Calculated properties

With HSE06, we obtain for Ta<sub>Hf</sub><sup>0</sup> (site 2 of 2) in a sheet of Hf<sub>3</sub>TaSe<sub>8</sub> (hafnium tantalum selenide) (36-atom cell, chemical potentials of the pure elements) (remark: doubtful: it includes the strain energy of another functional's geometry) a defect formation energy of 1.89 eV. Calculations on V<sub>Ge</sub><sup>0</sup> in La<sub>2</sub>GeS<sub>5</sub> (#55) (32-atom cell, chemical potentials of the pure elements) with r²SCAN yield a defect formation energy of 2.68 eV. With WC, we obtain for a neutral Pt vacancy in MnFe2Pt2Ni5 (C2/m) (30-atom cell, from the pure elements) (remark: doubtful: it includes the strain energy of another functional's geometry) a defect formation energy of 2.56 eV. Calculations on a neutral Sn vacancy (next to 6 Cu and 2 Ni) in AgCuNiSn (R-3m) (32-atom cell, from the pure elements) with LDA (remark: doubtful: it includes the strain energy of another functional's geometry) yield a defect formation energy of 1.10 eV.